First-principles data

We ran MACE-MPA-0 (machine-learned potential) on Zr6RuS (space group P-1) (remark: without LO-TO splitting) and found that its top optical phonon is 403 cm⁻¹. We ran r²SCAN on TaTi2C (space group Cmmm) (keeping the HfTi2C lattice) and found that its density of states within about 0.2 eV of the Fermi level is 0.704 states/eV per atom and its mean Fermi velocity is 2.646 10⁵ m/s. We ran AM05 on CsTlCl3 (space group Pm-3m) and found that its density of states within about 0.2 eV of the Fermi level is 0.207 states/eV per atom. When Rb3PoF (space group Pm-3m) is calculated with DFT-LDA, the energy of formation is -1.89 eV per atom. We ran optB88-vdW on sulvanite (Cu3VS4) and found that its hole mass (harmonic mean over directions) is 0.721 m_e. When Ta2Pd4Hg3 (space group C2/m) is calculated with MS-B86bl, the volume is 16.9 Å³ per atom. When MgPbSSe (space group R3m) is calculated with DFT-LDA, the volume is 22.2 Å³ per atom. When PdNi8CuSn2 (space group P3m1) is calculated with HSE, the volume is 12.4 Å³ per atom. When In2AlSb3 (space group I4/mmm) (+3% uniaxial strain along [110], other dimensions held) is calculated with r²SCAN, the mean distance to the nearest neighbour is 2.922 Å, the shortest distance from In to its first shell of neighbours is 2.992 Å and the longest distance from In to its first shell of neighbours is 3.085 Å. When PbSnHgTe3 (space group Imm2) is calculated with HSE (remark: doubtful: it includes the strain energy of another functional's geometry), the energy of formation is -0.24 eV per atom. When NbPt6Zn (space group Cmmm) is calculated with MS-B86bl (remark: doubtful: it includes the strain energy of another functional's geometry), the energy relative to the P4/mmm order is 21.24 meV/atom. When Cu3IrAl8 (space group Pm-3m) is calculated with r2SCAN+SOC, the volume is 16.1 Å³ per atom. We ran rev-vdW-DF2 on Ge2Se3 (space group Pnma) and found that its density of states within about 0.4 eV of the Fermi level is 0.248 states/eV per atom. When Pb5Se4Te (space group R3m) is calculated with r²SCAN, the volume is 39.6 Å³ per atom. We ran GGA-PBEsol on Tb6FeBi2 (space group P-62m) (remark: doubtful) and found that its density is 9.930 g/cm³, its mean distance to the nearest neighbour is 3.042 Å, its lattice constant a is 8.208 Å, its lattice constant c is 4.091 Å and its mean distance from the Tb site to its first shell of neighbours is 3.318 Å. We ran GGA-PBEsol on Cr2ZrTiN4 (space group C2/m) (120° spiral magnetic order) and found that its density of states within about 0.4 eV of the Fermi level is 0.656 states/eV per atom, its largest spin moment on one atom is 1.791 μB and its energy relative to the parallel start is 209.1 meV per Cr atom.